FeIr₆Pt (space group P4/mmm) by r²SCAN → lattice parameter along the a axis 3.844 Å, lattice parameter c 7.652 Å
La₂Se₃ (space group P2₁/m), neutral La self-interstitial (Laᵢ), 30-site supercell by HSE → calculated widest band gap in the vicinity of the Fermi level 1.168 eV, calculated E_LUMO − E_HOMO 0.000 eV [lab value: undoped La2Se3 (I-43d): band gap = 2.3 eV]
BaNb₇O₉ (space group P4/mmm), Ag replacing Nb (Ag_Nb) (site 3 of 3), x_Ag = 7.14% by GGA-PBEsol → density of states within about 0.4 eV of the Fermi energy 0.325 states/eV per atom
MgAl₂Se₄ (space group I4̄2m) by PET-OMat-S+D3(BJ) (machine-learned potential) → Voigt–Reuss–Hill shear modulus 18.19 GPa, aggregate Young's modulus Y (VRH) 47.60 GPa, single-crystal elastic constant C11 60.95 GPa, single-crystal elastic constant C12 48.68 GPa, single-crystal elastic constant C13 26.67 GPa, single-crystal elastic constant C33 54.24 GPa
Sn3Si4Ge7 (space group Imm2), Al substituting for Si (site 4 of 4), 1 in 8 by r²SCAN → ΔE_sub 0.04 eV
CrWCN (space group P3m1), S replacing N (S_N), 1/9 substitution by HSE → ΔE_sub 1.86 eV
Ti₄InN₂S (space group Amm2) by BEEF-vdW → density of states within about 0.4 eV of the Fermi energy 0.518 states/eV per atom
ZnCuAl₄O₈ (space group F4̄3m) by sX-LDA → maximum local spin moment 0.711 Bohr magnetons
ordered LuSe₀.₂₅S₀.₇₅ (space group Pm3̄m) by HSE → ΔHf -1.91 eV per atom
NbPdSi (space group Pnma), V substituting for Nb, 12.5% V by HSE → density of states within about 0.4 eV of the Fermi energy 0.416 states/eV per atom
Ba₂Pt₆BGe (space group R3̄m), S replacing B (S_B), 1/4 substitution by GGA-PBEsol → lattice parameter c 17.93 Å, avg. dopant–NN distance (6 neighbors) 2.363 Å, relative change in volume per atom 1.437 %
Mo₂CuAl₉ (space group P312), neutral Cu-on-Mo antisite defect (Cu_Mo) (next to 12 Al), 36-site supercell by r²SCAN → mean outward displacement of first-shell atoms from the defect site 0.030 Å, maximum change in position of a host atom 0.075 Å
BaPd₂GaSb (space group P4/nmm) by r²SCAN → ΔHf -0.80 eV per atom
In₄SnTe₅ (space group I4/mmm) by mBEEF (remark: doubtful: it includes the strain energy of another functional's geometry) → ΔHf -0.28 eV per atom
Hf₃Zr₃CoSb₂ (space group P6̄2m), neutral Sb vacancy (V_Sb), 27-site supercell by DFT-LDA → density of states within about 0.4 eV of the Fermi energy 1.001 states/eV per atom
LaPd₂Ga (space group R3̄m) by rev-vdW-DF2 (remark: doubtful: it includes the strain energy of another functional's geometry) → ΔHf -0.82 eV per atom
CoNi7 (space group P-6m2), neutral Ni vacancy (site 3 of 3), 24-atom cell by r²SCAN → mean outward displacement of first-shell atoms from the defect site -0.030 Å, maximum change in position of a host atom 0.046 Å
ZnIn₄P₄S (space group R3m), (112̄0)-oriented surface, film thickness 6.2 Å by HSE12s → ionisation energy 5.69 eV
Bi₂OS₂, sheet by HSE → lattice parameter along the a axis 4.226 Å, lattice parameter b 10.40 Å, thickness d from the bottommost to the topmost atom 3.393 Å
Ge₁₀SiC (space group Cm), neutral Ge self-interstitial (Geᵢ), 36-site supercell by HSE (remark: doubtful: the average over energy may be far from the value at the Fermi level itself, and can even change the other way) → density of states within about 0.4 eV of the Fermi energy 0.024 states/eV per atom
Mg₂Pd₉In (space group P4/mmm), Al replacing In (Al_In), 1/4 substitution by HSE → ΔE_sub -0.50 eV
Hf₂TiSnS₈ (space group C2/m), sheet, thickness 1 layer by r²SCAN+D3(BJ) → harmonic average of the effective mass of holes over crystal directions 0.362 m_e
ordered Hf₀.₈Ti₀.₂C, (100) film, approximately 7 Å thick, {310} in cubic notation, with boron replacing the outermost carbon by HSE → WF 3.97 eV
MnSnSe₄ (space group C2/m), sheet, number of layers: 2 by r²SCAN+rVV10 (remark: doubtful) → WF 5.92 eV